Simulation summary

## Zn25Cd2 (C2/m), close pair
GGA-PBEsol results
mean density of states in a window of roughly ±0.4 eV centred on E_F: 0.210 states/eV per atom
pair association energy (negative favors association): 0.021 eV

## TaRhNi4 (F-43m), neutral Ta vacancy (V_Ta), 24-atom cell
AM05 results
mean density of states in a window of roughly ±0.4 eV centred on E_F: 1.561 states/eV per atom
spin polarization around the Fermi energy: -0.42 %
net μ_spin per cell: 0.112 μ_B
largest local spin magnetic moment μ_spin: 0.006 μ_B

## CaMgCu (P21/c), Sn substituting for Mg, 1 in 8
GGA-PBEsol results
mean density of states in a window of roughly ±0.4 eV centred on E_F: 0.540 states/eV per atom

## HfZr2Ti5N4 (Pmm2), Nb dopant on a Ti site (Nb_Ti) (site 4 of 4), 1 in 15
r2SCAN+SOC results
mean density of states in a window of roughly ±0.4 eV centred on E_F: 0.472 states/eV per atom

## Rh2CoNi5Ag4 (P1)
HSE results
mean density of states in a window of roughly ±0.4 eV centred on E_F: 0.311 states/eV per atom
spin polarization around the Fermi energy: -17.60 %
largest local spin magnetic moment μ_spin: 2.184 μ_B

## Hf3Zr2Se7Te3 (P3m1), P dopant on a Se site (P_Se) (site 6 of 7), 1 in 21
r2SCAN+D3(BJ) results
mean density of states in a window of roughly ±0.4 eV centred on E_F: 0.149 states/eV per atom

## MgZr3Sc3Sn (Pm)
r²SCAN results
mean density of states in a window of roughly ±0.4 eV centred on E_F: 1.178 states/eV per atom
G_Hill: 40.32 GPa
isotropic Young's modulus in the Voigt–Reuss–Hill (VRH) scheme: 102.8 GPa
ΔH_mix relative to MgZr6Sn (P-6m2) and MgSc6Sn (P-6m2): 30.91 meV/atom
ν_H: 0.274
longitudinal acoustic velocity (polycrystalline average): 5.079 km s⁻¹

## Cu2C3S3 (P-1), Pd dopant on a Cu site (Pd_Cu) (site 3 of 3), 1 in 8
r²SCAN results
mean density of states in a window of roughly ±0.4 eV centred on E_F: 0.256 states/eV per atom